Computed values

Calculations on the gas-phase dissociation MoCl5(SMe)⁻ → MoCl5⁻ + SMe with ωB97M-V//ωB97X-D3(BJ) (remark: not checked against measurements; far from the other functionals) yield a ΔE of dissociation at 0 K of 0.83 eV.

With ωB97M-V//ωB97X-D3(BJ), we obtain for the gas-phase dissociation CHFClBr⁺ → CHClBr + F⁺ (remark: not checked against measurements) a ΔE of dissociation at 0 K of 11.39 eV.

With ωB97M-V//ωB97X-D3(BJ), we obtain for the gas-phase dissociation CuCl(vtms)⁻ → Cu(vtms) + Cl⁻ (vtms: vinyltrimethylsilane) (remark: not checked against measurements) a ΔE of dissociation at 0 K of 2.31 eV.

Calculations on the gas-phase dissociation CuCl(SMe2)⁺ → Cu(SMe2)⁺ + Cl with ωB97M-V//ωB97X-D3(BJ) (remark: not checked against measurements; the double hybrid and the other functionals disagree) yield a ΔE of dissociation at 0 K of 1.72 eV.

With ωB97M-V//ωB97X-D3(BJ), we obtain for the gas-phase dissociation TiF2⁺ → TiF + F⁺ (remark: not checked against measurements) a ΔE of dissociation at 0 K of 15.97 eV.

Calculations on the decomposition of gaseous C2H5Br⁻ (loosely associated fragments) into neutral CH2BrCH2 and the H⁻ anion (parent molecule: bromoethane) with ωB97M-V//ωB97X-D3(BJ) (remark: not checked against measurements) yield a ΔE of dissociation at 0 K of 3.95 eV.

With ωB97M-V//ωB97X-D3(BJ), we obtain for the gas-phase dissociation SbO(OH)⁺ → SbO + OH⁺ (remark: not checked against measurements) a ΔE of dissociation at 0 K of 6.94 eV.

With ωB97M-V//ωB97X-D3(BJ), we obtain for the gas-phase dissociation GaH2(SiMe3)⁺ → GaH(SiMe3)⁺ + H (remark: not checked against measurements) a ΔE of dissociation at 0 K of 1.14 eV.

Calculations on the gas-phase dissociation TeMe(NHMe)⁺ → TeMe + NHMe⁺ (rearranged) with ωB97M-V//ωB97X-D3(BJ) (remark: not checked against measurements) yield a ΔE of dissociation at 0 K of 0.48 eV.

Calculations on the gas-phase dissociation SnMe2(CF3)⁻ → SnMe(CF3) + CH3⁻ with ωB97M-V//ωB97X-D3(BJ) (remark: not checked against measurements) yield a ΔE of dissociation at 0 K of 3.91 eV.

Calculations on the gas-phase dissociation SnF4(NH3)⁺ (in loosely held pieces) → SnF3(NH3) + F⁺ with ωB97M-V//ωB97X-D3(BJ) (remark: not checked against measurements) yield a ΔE of dissociation at 0 K of 11.44 eV.

Calculations on TaO2⁺ → O⁺ + TaO in the gas phase with ωB97M-V//ωB97X-D3(BJ) (remark: not checked against measurements) yield a ΔE of dissociation at 0 K of 11.70 eV.

Calculations on the gas-phase dissociation Hf(NH2)2(NMe2)⁺ → Hf(NH2)2⁺ + NMe2 with ωB97M-V//ωB97X-D3(BJ) (remark: not checked against measurements) yield a ΔE of dissociation at 0 K of 4.49 eV.

With ωB97M-V//ωB97X-D3(BJ), we obtain for the gas-phase dissociation SiCpCl⁻ (rearranged) → SiCp⁻ (rearranged) + Cl (remark: not checked against measurements; a ground state's spin is unsure) a ΔE of dissociation at 0 K of 4.34 eV.

Calculations on the gas-phase dissociation Mo(EtCp)2H⁺ → Mo(EtCp)H + EtCp⁺ with ωB97M-V//ωB97X-D3(BJ) (remark: not checked against measurements; a ground state's spin is unsure) yield a ΔE of dissociation at 0 K of 7.10 eV.

With ωB97M-V//ωB97X-D3(BJ), we obtain for the fragmentation of gaseous TaCl(OH)⁺ to Ta(OH)⁺ and a neutral Cl atom (remark: not checked against measurements; a ground state's spin is unsure) a ΔE of dissociation at 0 K of 4.77 eV.